Calculated properties

Task: estimate the rVV10 result for VSi2I6 (C2/m).
Answer: harmonic mean of the directional hole effective masses 1.135 m_e, Voigt–Reuss–Hill shear modulus 11.45 GPa, Hill-averaged Young's modulus 29.08 GPa, maximum local spin moment 2.719 μ_B and ν_VRH 0.270

Task: estimate the DFT-LDA result for TaTiPd4Zn2 (Cmmm) (remark: doubtful: it includes the strain energy of another functional's geometry).
Answer: formation energy referenced to the I4/mmm phases of TiPd2Zn and TaPd2Zn -0.837 meV atom⁻¹